| formula | space group | case | theory | result |
|---|---|---|---|---|
| Nb2MoAl12 | Cm | +0.5% [010] uniaxial strain | DFT-r2SCAN | a-axis length 5.307 Å; lattice constant b 18.03 Å; unit-cell parameter c 5.254 Å; volumetric mass density 4.057 g/cm^3; average nearest-neighbour interatomic distance 2.649 Å; minimum distance from Mo to its nearest neighbors 2.587 Å |
| Zr2MnHg | P4/mmm | external pressure of 7.5 GPa | DFT-PBEsol | a-axis length 4.557 Å; unit-cell parameter c 3.365 Å; volumetric mass density 10.41 g/cm^3; average nearest-neighbour interatomic distance 2.833 Å; mean distance d_avg of the 8 nearest atoms from the Hg site 2.833 Å |
| CoAg2Cu2 | I4/mmm | -1% biaxial strain in the (001) plane | DFT-PBEsol | a-axis length 2.698 Å; unit-cell parameter c 18.23 Å; volumetric mass density 10.06 g/cm^3; average nearest-neighbour interatomic distance 2.555 Å; minimum distance from Cu to its nearest neighbors 2.460 Å; longest Cu–neighbour distance in the first coordination sphere 3.107 Å |
| MgCd3Zn2Se6 | Cm | - | DFT-r2SCAN | a-axis length 15.61 Å; lattice constant b 4.195 Å; unit-cell parameter c 10.03 Å; volumetric mass density 5.077 g/cm^3; average nearest-neighbour interatomic distance 2.525 Å; cell angle beta (conventional cell) 105.8 deg |
| Ca2ZrSnS6 | P21/c | - | DFT-r2SCAN | a-axis length 6.585 Å; lattice constant b 7.035 Å; unit-cell parameter c 11.60 Å; volumetric mass density 3.600 g/cm^3; average nearest-neighbour interatomic distance 2.605 Å; cell angle beta (conventional cell) 124.1 deg |
| Zn2BiSbO6 | R-3 | - | DFT-r2SCAN | a-axis length 5.331 Å; unit-cell parameter c 16.04 Å; volumetric mass density 7.035 g/cm^3; average nearest-neighbour interatomic distance 2.020 Å |
| LaY5As6 | C2/m | biaxial ε∥ = +1%, (010) plane | DFT-r2SCAN | a-axis length 7.287 Å; lattice constant b 12.42 Å; unit-cell parameter c 7.287 Å; volumetric mass density 5.517 g/cm^3; average nearest-neighbour interatomic distance 2.922 Å; minimum distance from As to its nearest neighbors 2.900 Å |
| NbW2Se4Te2 | P3m1 | - | r²SCAN+rVV10 | a-axis length 3.385 Å; unit-cell parameter c 21.15 Å; volumetric mass density 8.164 g/cm^3; average nearest-neighbour interatomic distance 2.624 Å |